Calculated properties

Compound; Case; Method; Remark; Result
aqueous cleavage of the Si-H bond of Si(OSiH3)3-H (a cluster model of silicon's native oxide) by F⁻ with NH4⁺; explicit solvation by 3 extra waters, 1 molar etchant in preassociated form, associative channel; PBE0-D3(BJ)/SMD//B3LYP-D4; this method missed its lab check; "G(reactant complex) − G(separated reactants) at 25 °C 27.7 kJ mol⁻¹; Gibbs free energy change at 25 °C from the separated reactants to transition state 1 (Si-F bond-forming step) 43.9 kJ mol⁻¹; free energy of the adduct intermediate relative to the isolated reactants at 25 °C 35.5 kJ mol⁻¹; ΔG(TS2) vs. separated reactants (Si-H breaks, 2 H transfers, 25 °C) 72.3 kJ mol⁻¹; free energy of the product complex with respect to the isolated reactants at 25 °C -43.2 kJ mol⁻¹"
aqueous cleavage of the Si-C bond of Si(OH)3-CH2NH2 (a cluster model of a low-k film, as made or after a plasma) by OH⁻; explicit solvation by 3 further H2O, 1 mol dm⁻³ etchant, by an associative mechanism; r2SCAN-D4/SMD//B3LYP-D4; this method missed its lab check; "G(reactant complex) − G(separated reactants) at 25 °C -20.4 kJ mol⁻¹; Gibbs free energy change at 25 °C from the separated reactants to transition state 1 (Si-O bond-forming step) 58.4 kJ mol⁻¹; free energy of the adduct intermediate relative to the isolated reactants at 25 °C 33.2 kJ mol⁻¹; G(TS2) − ΣG(isolated reactants) for Si–C bond breaking with H transfer at 25 °C 83.9 kJ mol⁻¹; free energy of the product complex with respect to the isolated reactants at 25 °C -133.6 kJ mol⁻¹"